r²SCAN+rVV10 gives the CoSi₂(001)/Pca2_1-Hf₀.₅Zr₀.₅O₂(001)/CoSi₂(001) junction in short circuit with Si termination of both electrodes (thickness 10 cation planes, ordered alloy, CoSi₂ (fluorite structure) strained to the film, abrupt single-domain model, P relative to cubic fluorite) (remark: not checked against measurements) a principal strain ε_min of the electrode constrained to the film lattice (negative if compressive) of -5.1 % and a first principal strain ε1 of the electrode lattice-matched to the film (tension positive) of -1.2 %.
r²SCAN+rVV10 gives a shorted metal-ferroelectric-metal structure of Pca2_1 Hf₀.₅Zr₀.₅O₂(001) with O-terminated IrO₂(100) as top and bottom electrodes (4 cation planes thick, ordered alloy, rutile IrO2 strained to fit the film, abrupt single-domain model, polarization counted from cubic fluorite) (remark: not checked against measurements) a principal strain ε_min of the electrode constrained to the film lattice (negative if compressive) of -4.7 % and a first principal strain ε1 of the electrode lattice-matched to the film (tension positive) of -2.9 %.
r²SCAN+rVV10 gives a TaN(110)/Pca2_1-Hf₀.₅Zr₀.₅O₂(001)/TaN(110) heterostructure under short-circuit boundary conditions (d = 8 cation planes, ordered cation sublattice, B1-phase TaN strained to be commensurate with the film, one domain, abrupt junctions, P referred to the cubic fluorite parent phase) (remark: not checked against measurements) a principal strain ε_min of the electrode constrained to the film lattice (negative if compressive) of -2.4 % and a first principal strain ε1 of the electrode lattice-matched to the film (tension positive) of -0.6 %.
r²SCAN+rVV10 predicts that an MFM capacitor of P4mm-phase PbZr₀.₅Ti₀.₅O₃ (001) with its O-terminated RuO₂(101) top and bottom electrodes shorted (11 cation planes thick, ending in PbO, ordered alloy, rutile RuO2 strained to fit the film, single domain) (remark: not checked against measurements) has a principal strain ε_min of the electrode constrained to the film lattice (negative if compressive) of -5.5 % and a first principal strain ε1 of the electrode lattice-matched to the film (tension positive) of 3.5 %.
r²SCAN+rVV10 gives a short-circuited SrMoO₃/BaTiO₃/SrMoO₃ (001) capacitor with a tetragonal P4mm film and MoO₂-terminated electrodes (single-domain BaO-terminated slab, 17 cation layers thick, cubic perovskite SrMoO₃ constrained to the slab's in-plane lattice, abrupt contacts) (remark: not checked against measurements) a principal strain ε_min of the electrode constrained to the film lattice (negative if compressive) of -0.4 % and a first principal strain ε1 of the electrode lattice-matched to the film (tension positive) of -0.4 %.
r²SCAN+rVV10 gives a short-circuited LaNiO₃/KNbO₃/LaNiO₃ (001) capacitor with a tetragonal P4mm film and LaO-terminated electrodes (single-domain NbO₂-terminated slab, 17 cation layers thick, cubic perovskite LaNiO₃ constrained to the slab's in-plane lattice, abrupt contacts) (remark: not checked against measurements) a principal strain ε_min of the electrode constrained to the film lattice (negative if compressive) of 4.6 % and a first principal strain ε1 of the electrode lattice-matched to the film (tension positive) of 4.6 %.
r²SCAN+rVV10 gives a short-circuited Cr(110)/wurtzite AlN(0001)/Cr(110) capacitor (single-domain film of 8 cation layers, sharp interfaces, bcc Cr electrodes strained to the film lattice) (remark: not checked against measurements) a principal strain ε_min of the electrode constrained to the film lattice (negative if compressive) of -3.5 % and a first principal strain ε1 of the electrode lattice-matched to the film (tension positive) of 2.3 %.
r²SCAN+rVV10 gives a tetragonal BaTiO₃(001) thin film (space group P4mm) with platinum (001) top and bottom electrodes shorted together (9 cation planes thick, ending in BaO, fcc Pt strained to fit the film, abrupt single-domain model) (remark: not checked against measurements) a principal strain ε_min of the electrode constrained to the film lattice (negative if compressive) of 0.8 % and a first principal strain ε1 of the electrode lattice-matched to the film (tension positive) of 0.8 %.
r²SCAN+rVV10 predicts that a shorted capacitor of polar (Pca21) Hf0.5Zr0.5O2 (111) between Co(0001) electrodes (6 cation planes thick, ordered alloy, hcp Co strained to fit the film, abrupt single-domain model, polarization counted from cubic fluorite) (remark: not checked against measurements) has a principal strain ε_min of the electrode constrained to the film lattice (negative if compressive) of -3.5 % and a first principal strain ε1 of the electrode lattice-matched to the film (tension positive) of -1.0 %.
r²SCAN+rVV10 predicts that a shorted metal-ferroelectric-metal structure of Pca2_1 ZrO₂(001) with Zr(0001) as top and bottom electrodes (8 cation layers, hexagonal close-packed Zr strained into lattice match with the film, sharp-interface monodomain model, P relative to Fm-3m fluorite) (remark: not checked against measurements) has a principal strain ε_min of the electrode constrained to the film lattice (negative if compressive) of -6.2 % and a first principal strain ε1 of the electrode lattice-matched to the film (tension positive) of -6.0 %.
r²SCAN+rVV10 gives a BaTiO₃(001) thin-film capacitor (polar tetragonal P4mm phase) with TiC(001) electrodes at zero bias (short circuit) (17 cation planes thick, ending in BaO, rock-salt TiC strained to fit the film, abrupt single-domain model) (remark: not checked against measurements) a principal strain ε_min of the electrode constrained to the film lattice (negative if compressive) of -8.2 % and a first principal strain ε1 of the electrode lattice-matched to the film (tension positive) of -8.2 %.
r²SCAN+rVV10 gives a shorted capacitor of polar (Pca21) Hf0.5Zr0.5O2 (111) between Ni(111) electrodes (6 cation planes thick, ordered alloy, fcc Ni strained to fit the film, abrupt single-domain model, polarization counted from cubic fluorite) (remark: not checked against measurements) a principal strain ε_min of the electrode constrained to the film lattice (negative if compressive) of -3.0 % and a first principal strain ε1 of the electrode lattice-matched to the film (tension positive) of -0.4 %.
r²SCAN+rVV10 gives a shorted capacitor of monoclinic (P21/c) HfO2 (001) between Ti-ended TiN(111) electrodes (8 cation planes thick, clamped to the polar phase's lattice, twofold axis a along the polar phase's long axis, rock-salt TiN strained to fit the film, abrupt single-domain model) (remark: not checked against measurements) a principal strain ε_min of the electrode constrained to the film lattice (negative if compressive) of 0.7 % and a first principal strain ε1 of the electrode lattice-matched to the film (tension positive) of 1.0 %.
r²SCAN+rVV10 gives a short-circuited Al(111)/wurtzite Al₀.₆₇Sc₀.₃₃N(0001)/Al(111) capacitor (sharp-interface monodomain model, 6 cation planes, ordered supercell with zigzag minority-cation chains, Al (fcc, Fm-3m) strained to the film's in-plane cell) (remark: not checked against measurements) a principal strain ε_min of the electrode constrained to the film lattice (negative if compressive) of 0.0 % and a first principal strain ε1 of the electrode lattice-matched to the film (tension positive) of 0.5 %.
r²SCAN+rVV10 predicts that a short-circuited SrNbO₃(001)/wurtzite AlN(0001)/SrNbO₃(001) capacitor with NbO₂-terminated electrodes (abrupt single-domain model, 8 cation planes across the film, cubic perovskite SrNbO₃ lattice-matched to the film by strain) (remark: not checked against measurements) has a principal strain ε_min of the electrode constrained to the film lattice (negative if compressive) of -5.7 % and a first principal strain ε1 of the electrode lattice-matched to the film (tension positive) of -2.0 %.